Relaxed structures from a DFT study of these cases:
- atomic F on the Mo/Si-terminated tetragonal MoSi2(110) surface; 1.9 F atoms/nm²
- subsurface interstitial F under the Mo/Si-terminated tetragonal MoSi2(110) surface; 1.9 F atoms/nm²
- inward diffusion of F at the Mo/Si-terminated tetragonal MoSi2(110) surface; 1.9 F atoms/nm²
- outward diffusion of F at the Mo/Si-terminated tetragonal MoSi2(110) surface; 1.9 F atoms/nm²
- the transition state for diffusion of F into the Mo/Si-terminated tetragonal MoSi2(110) surface; 1.9 F atoms/nm²

They can include metastable forms, forms that only their symmetry keeps from distorting, and reference structures, such as a clean host or a free molecule. Many lattices were held, and may come from another functional. Learned potentials proposed many of the starting structures, and made any amorphous part.

A slab (1 F, 18 Mo and 36 Si atoms), relaxed in rev-vdW-DF2 with the first 18 atoms held:
55
Lattice="7.8727 0 0 -3.9298 6.8142 0 0 0 24.9" pbc="T T F"
Si -0.647 1.121 5.5
Mo 1.969 1.136 5.5
Si 4.585 1.15 5.5
Mo -1.965 3.407 5.5
Si 0.651 3.421 5.5
Si 3.292 3.393 5.5
Si -3.283 5.693 5.5
Si -0.642 5.664 5.5
Mo 1.974 5.678 5.5
Mo 0 0 7.773
Si 2.616 0.014 7.773
Si -1.318 2.286 7.773
Si 1.322 2.257 7.773
Mo 3.938 2.271 7.773
Si -2.612 4.529 7.773
Mo 0.004 4.543 7.773
Si 2.62 4.557 7.773
Si 1.327 6.8 7.773
Mo 1.968 1.136 10.035
Si 4.587 1.147 10.049
Mo -1.965 3.407 10.037
Si 0.652 3.418 10.049
Si 3.29 3.397 10.049
Si -3.281 5.689 10.05
Si -0.645 5.668 10.049
Mo 1.974 5.679 10.035
Si -0.649 1.126 10.053
Si 2.619 0.005 12.322
Si -1.318 2.285 12.336
Si 1.318 2.263 12.315
Mo 3.935 2.271 12.303
Si -2.616 4.536 12.323
Mo 0.007 4.546 12.303
Si 2.627 4.55 12.322
Mo -3.929 6.813 12.308
Si 1.324 6.807 12.315
Si -0.65 1.127 14.608
Mo 1.97 1.131 14.552
Si 4.582 1.15 14.605
Mo -1.96 3.399 14.557
Si 0.653 3.424 14.605
Si 3.303 3.39 14.612
Si -3.279 5.685 14.637
Si -0.646 5.653 14.612
Mo 1.977 5.676 14.552
Mo -0.017 0.029 16.764
Si 2.59 0.003 16.823
Si 1.327 2.251 16.831
Mo 3.92 2.256 16.769
Mo 0.027 4.551 16.769
Si 2.643 4.574 16.823
Si 1.33 6.792 16.831
Si -1.347 2.336 16.863
Si -2.615 4.534 17.189
F -2.701 4.683 18.864

A slab (1 F, 18 Mo and 36 Si atoms), relaxed in rev-vdW-DF2 with the first 18 atoms held:
55
Lattice="7.8727 0 0 -3.9298 6.8142 0 0 0 24.9" pbc="T T F"
Si -0.647 1.121 5.5
Mo 1.969 1.136 5.5
Si 4.585 1.15 5.5
Mo -1.965 3.407 5.5
Si 0.651 3.421 5.5
Si 3.292 3.393 5.5
Si -3.283 5.693 5.5
Si -0.642 5.664 5.5
Mo 1.974 5.678 5.5
Mo 0 0 7.773
Si 2.616 0.014 7.773
Si -1.318 2.286 7.773
Si 1.322 2.257 7.773
Mo 3.938 2.271 7.773
Si -2.612 4.529 7.773
Mo 0.004 4.543 7.773
Si 2.62 4.557 7.773
Si 1.327 6.8 7.773
Si -0.648 1.124 10.048
Mo 1.971 1.137 10.04
Si 4.586 1.147 10.046
Mo -1.965 3.407 10.041
Si 0.652 3.419 10.046
Si 3.29 3.395 10.046
Si -3.282 5.69 10.048
Si -0.644 5.667 10.046
Mo 1.972 5.677 10.04
Mo 0 0 12.307
Si 2.616 0.007 12.316
Si -1.314 2.279 12.321
Si 1.316 2.26 12.316
Mo 3.933 2.269 12.316
Si -2.616 4.536 12.321
Mo 0.009 4.546 12.316
Si 2.626 4.554 12.316
Si 1.327 6.807 12.316
Si -0.644 1.117 14.626
Mo 1.952 1.126 14.576
Si 4.585 1.153 14.601
Mo -1.965 3.407 14.561
Si 0.648 3.423 14.601
Si 3.294 3.391 14.601
Si -3.286 5.697 14.627
Si -0.642 5.661 14.601
Mo 1.991 5.688 14.576
Mo 3.934 2.269 16.752
Mo 0.009 4.545 16.752
Mo 0 0 16.942
Si 2.647 0.038 16.856
Si -1.337 2.318 16.854
Si 1.359 2.273 16.855
Si -2.593 4.496 16.854
Si 2.584 4.542 16.856
Si 1.295 6.776 16.855
F 3.942 6.813 18.891

A slab (1 F, 18 Mo and 36 Si atoms), relaxed in rev-vdW-DF2 with the first 18 atoms held:
55
Lattice="7.8727 0 0 -3.9298 6.8142 0 0 0 24.9" pbc="T T F"
Si -0.647 1.121 5.5
Mo 1.969 1.136 5.5
Si 4.585 1.15 5.5
Mo -1.965 3.407 5.5
Si 0.651 3.421 5.5
Si 3.292 3.393 5.5
Si -3.283 5.693 5.5
Si -0.642 5.664 5.5
Mo 1.974 5.678 5.5
Mo 0 0 7.773
Si 2.616 0.014 7.773
Si -1.318 2.286 7.773
Si 1.322 2.257 7.773
Mo 3.938 2.271 7.773
Si -2.612 4.529 7.773
Mo 0.004 4.543 7.773
Si 2.62 4.557 7.773
Si 1.327 6.8 7.773
Mo 1.98 1.132 10.032
Si 7.221 1.122 10.033
Si 0.646 3.427 10.042
Si 3.289 3.397 10.041
Mo 5.901 3.412 10.031
Si -3.271 5.676 10.041
Mo 1.97 5.676 10.043
Si 4.581 1.14 10.063
Si -0.642 5.667 10.074
Si 1.386 2.314 12.244
Mo 3.9 6.769 12.215
Mo 3.922 2.267 12.32
Si 6.506 2.321 12.255
Mo 0.011 4.516 12.342
Si 2.578 0.005 12.364
Si 5.262 0 12.365
Si 5.247 4.548 12.372
Si 2.62 4.556 12.357
F -0.034 1.153 14.01
Si 4.498 1.131 14.567
Mo 5.861 3.431 14.634
Mo 1.967 5.66 14.619
Mo 2.008 1.137 14.688
Si 3.277 3.393 14.661
Si 0.667 3.509 14.728
Si 4.585 5.632 14.747
Si -0.66 5.668 14.691
Si 6.689 1.21 15.379
Mo 3.923 2.235 16.812
Si 5.238 4.505 16.944
Mo -0.007 4.559 16.872
Si 2.643 0.021 16.986
Si 1.293 2.208 16.955
Si 2.582 4.502 16.956
Mo 3.97 6.742 16.954
Si 1.31 6.714 17.114
Si -1.407 2.456 17.504

A slab (1 F, 18 Mo and 36 Si atoms), relaxed in rev-vdW-DF2 with the first 18 atoms held:
55
Lattice="7.8727 0 0 -3.9298 6.8142 0 0 0 24.9" pbc="T T F"
Si -0.647 1.121 5.5
Mo 1.969 1.136 5.5
Si 4.585 1.15 5.5
Mo -1.965 3.407 5.5
Si 0.651 3.421 5.5
Si 3.292 3.393 5.5
Si -3.283 5.693 5.5
Si -0.642 5.664 5.5
Mo 1.974 5.678 5.5
Mo 0 0 7.773
Si 2.616 0.014 7.773
Si -1.318 2.286 7.773
Si 1.322 2.257 7.773
Mo 3.938 2.271 7.773
Si -2.612 4.529 7.773
Mo 0.004 4.543 7.773
Si 2.62 4.557 7.773
Si 1.327 6.8 7.773
Si -0.601 1.099 9.979
Mo 1.975 1.131 10.033
Si 4.573 1.145 10.034
Si 0.655 3.414 10.043
Si -0.654 5.685 10.047
Mo 1.98 5.677 10.048
Si 3.288 3.402 10.069
Mo 5.905 3.407 10.061
Si 4.582 5.684 10.078
Si 6.394 2.005 12.057
Mo 0.031 4.646 12.198
Si 1.395 2.234 12.287
Mo 7.831 0.007 12.353
Mo 3.944 2.279 12.369
Si 2.596 4.545 12.376
Si 5.208 4.576 12.389
Si -1.346 6.812 12.372
Si 1.253 6.752 12.426
F -0.747 3.087 13.35
Mo 1.876 1.134 14.622
Mo 1.865 5.617 14.635
Si 4.512 1.099 14.694
Si 3.257 3.38 14.677
Si -0.733 5.613 14.681
Si 4.511 5.668 14.735
Si 7.124 1.005 14.829
Mo 5.693 3.389 14.855
Si 0.86 3.334 15.07
Mo 3.851 2.214 16.862
Mo -0.09 4.52 16.894
Mo 3.859 6.748 16.91
Si -1.405 6.774 16.927
Si 2.512 4.524 17.046
Si 1.253 6.737 16.983
Si 6.451 2.246 17.092
Si 5.158 4.469 17.091
Si 1.279 2.107 17.201

A slab (1 F, 18 Mo and 36 Si atoms), relaxed in rev-vdW-DF2 with the first 18 atoms held:
55
Lattice="7.8727 0 0 -3.9298 6.8142 0 0 0 24.9" pbc="T T F"
Si -0.647 1.121 5.5
Mo 1.969 1.136 5.5
Si 4.585 1.15 5.5
Mo -1.965 3.407 5.5
Si 0.651 3.421 5.5
Si 3.292 3.393 5.5
Si -3.283 5.693 5.5
Si -0.642 5.664 5.5
Mo 1.974 5.678 5.5
Mo 0 0 7.773
Si 2.616 0.014 7.773
Si -1.318 2.286 7.773
Si 1.322 2.257 7.773
Mo 3.938 2.271 7.773
Si -2.612 4.529 7.773
Mo 0.004 4.543 7.773
Si 2.62 4.557 7.773
Si 1.327 6.8 7.773
Mo 1.977 1.122 9.994
Si 7.22 1.127 10.047
Si 3.29 3.401 10.047
Si -0.63 5.643 10.031
Si 4.589 1.144 10.061
Si 0.666 3.395 10.061
Mo 5.891 3.406 10.052
Mo 1.984 5.692 10.052
Si 4.592 5.686 10.061
Si 2.361 0.456 12.245
Mo 7.855 0.005 12.348
Mo 3.944 2.289 12.348
Mo 0.086 4.401 12.268
Si 5.361 0.06 12.352
Si -1.313 2.3 12.351
Si 5.143 4.475 12.352
Si 2.605 4.559 12.351
Si 1.249 2.383 12.501
F -0.847 6.015 13.001
Mo -1.971 3.446 14.619
Mo 1.942 5.704 14.619
Mo 1.908 1.242 14.733
Si 4.538 1.174 14.678
Si 7.184 1.152 14.704
Si 3.287 3.445 14.704
Si 0.593 3.522 14.732
Si -3.279 5.746 14.678
Si -0.718 5.798 15.094
Mo 7.825 0.025 16.844
Mo 3.941 2.325 16.844
Si 5.25 0.004 16.978
Si 1.296 2.303 16.97
Si 6.513 2.314 16.978
Si 5.249 4.544 16.978
Mo -0.002 4.554 16.974
Si 2.617 4.607 16.978
Si 2.535 0.154 17.226

A slab (1 F, 18 Mo and 36 Si atoms), relaxed in rev-vdW-DF2 with the first 18 atoms held:
55
Lattice="7.8727 0 0 -3.9298 6.8142 0 0 0 24.9" pbc="T T F"
Si -0.647 1.121 5.5
Mo 1.969 1.136 5.5
Si 4.585 1.15 5.5
Mo -1.965 3.407 5.5
Si 0.651 3.421 5.5
Si 3.292 3.393 5.5
Si -3.283 5.693 5.5
Si -0.642 5.664 5.5
Mo 1.974 5.678 5.5
Mo 0 0 7.773
Si 2.616 0.014 7.773
Si -1.318 2.286 7.773
Si 1.322 2.257 7.773
Mo 3.938 2.271 7.773
Si -2.612 4.529 7.773
Mo 0.004 4.543 7.773
Si 2.62 4.557 7.773
Si 1.327 6.8 7.773
Si -0.649 1.125 10.049
Mo 1.969 1.135 10.035
Si 4.587 1.147 10.049
Mo -1.965 3.407 10.037
Si 0.653 3.418 10.049
Si 3.291 3.396 10.049
Si -0.645 5.667 10.049
Mo 1.974 5.678 10.035
Si -3.281 5.689 10.053
Mo -0.001 0.002 12.307
Si 2.619 0.008 12.315
Si -1.314 2.278 12.322
Si 1.315 2.265 12.322
Mo 3.936 2.269 12.304
Si -2.613 4.53 12.336
Mo 0.008 4.544 12.304
Si 2.624 4.551 12.315
Si 1.323 6.81 12.322
Si -0.651 1.129 14.636
Mo 1.965 1.14 14.553
Si 4.588 1.162 14.613
Mo -1.97 3.415 14.556
Si 0.639 3.425 14.613
Si 3.289 3.391 14.604
Si -3.282 5.69 14.607
Si -0.64 5.666 14.604
Mo 1.972 5.684 14.553
Si 2.612 0.024 16.833
Si 1.299 2.241 16.826
Mo 3.915 2.265 16.769
Mo 0.021 4.56 16.769
Si 2.614 4.565 16.833
Mo -3.915 6.787 16.765
Si 1.352 6.812 16.826
Si -2.585 4.482 16.86
Si -1.317 2.283 17.183
F -1.244 2.157 18.86
